First-principles data

compound; symmetry; case; theory; result
triclinic W7Sn8AuO32; #1; -; r²SCAN; "modulus of elasticity in shear 41 GPa; Young's modulus of elasticity 102 GPa"
tetragonal MoNpBa2O6; #87; double counting: following, kelvin: 600; PBEsol+DMFT at 600 K with plain 5f bands; minimum of the magnetic-ion character at the VBM and at the CBM (DMFT, 0 if gapless or if the gap is set by a wide band) 0.00 %
hexagonal Zn3Cu2Ba; #191; (21-31) slab; r2SCAN+rVV10; E_surf 0.94 J/m2
CdBe4Te5; I-4m2; -; r²SCAN; volume per atom 24.9 Å³ per atom
orthorhombic BaSi6N8; #44; -; HSE06; computed band gap 4.52 eV
rhombohedral AlZnAsSe; #160; -; r2SCAN+rVV10; ΔHf -0.71 eV/atom
hexagonal PdCo3; #194; -; r²SCAN; volume per atom 11.9 Å³ per atom
CdI2-type SiS2; P-3m1; -; rev-vdW-DF2; "interlayer slip barrier per unit area 1.77 meV Å⁻²; sliding energy barrier (higher value if there are two interlayer gaps) 1.77 meV Å⁻²"
orthorhombic GaCd2AgS4; #31; (010) slab; r2SCAN+rVV10; "semilocal IP 6.23 eV; χ (semilocal DFT) 4.60 eV"
trigonal MgSb4Te7; #164; -; HSE06; computed band gap 0.42 eV
rhombohedral Pt3La4; #167; -; r²SCAN; "density ρ 9.70 g/cc; E_hull (compound itself excluded from the hull) -6 meV per atom; energy of cohesion 5.81 eV/atom; DOS at the Fermi level 0.82 per eV per atom"
cubic MoTa2Ti; #216; (210) slab; r²SCAN; E_surf 2.53 J/m2
orthorhombic ordered Sn0.75Ge0.25O2; #71; point defect Cu_i; r2SCAN, against HSE06's band edges; distance of the deepest charge transition level from the closer band edge 0.59 eV
monoclinic PbBaSi2O6; #4; -; r2SCAN+rVV10; bulk modulus K 43 GPa
Zn7In16VO32; P-43m; -; r2SCANh; volume per atom 12.7 Å³ per atom
tetragonal NiGdSb2; #129; (101) slab; r²SCAN; vacuum work function 4.49 eV
LiSc3O4; Pm-3m; -; r2SCAN+rVV10; "density ρ 4.15 g/cc; E_hull (compound itself excluded from the hull) 5 meV per atom; energy of cohesion 6.48 eV/atom; DOS at the Fermi level 0.20 per eV per atom"
cubic InCoLa4; #216; -; LDA; bulk modulus K 55 GPa
perovskite-type Rh3LuB; -; -; PBEsol; "density ρ 11.74 g/cc; E_hull (compound itself excluded from the hull) -48 meV per atom; DOS at the Fermi level 0.71 per eV per atom"
cubic ZrLa3O; #221; -; r2SCAN+rVV10; "modulus of elasticity in shear 30 GPa; Young's modulus of elasticity 79 GPa"
SrPdIn6; P4/mmm; neutral In vacancy; r²SCAN; total magnetic moment difference (cell with one vacancy minus perfect cell) 0.00 μB
orthorhombic Bi3In3La2; #47; -; r2SCAN+rVV10; "density ρ 8.98 g/cc; E_hull (compound itself excluded from the hull) 24 meV per atom; energy of cohesion 3.64 eV/atom; DOS at the Fermi level 0.45 per eV per atom"
Sr3AlSb3; Cmce; -; the study of doping limits (r2SCAN+rVV10, against HSE06's band edges); "n-type Fermi-level limit below EC -0.104 eV; p-type doping limit above the VBM -0.09 eV"
rhombohedral Sb2TeSe2; #166; (0001) slab; the study of adsorption in HSE06+D4 (starting from r2SCAN+rVV10's structures); HSE06+D4 adsorption energy of hydrogen 0.96 eV